ZrMnRh2 in P4/mmm by PBEsol+SOC -> density of states N(E) averaged over approximately EF ± 0.4 eV 0.475 states/eV per atom, highest spin magnetic moment among all atomic sites 3.745 Bohr magnetons, maximum on-site orbital magnetic moment (absolute value) 0.022 Bohr magnetons
LiNbIrAl in #131 by r²SCAN -> density of states N(E) averaged over approximately EF ± 0.4 eV 0.295 states/eV per atom, energy difference ΔE with respect to the F-43m ordered configuration 169.4 meV atom⁻¹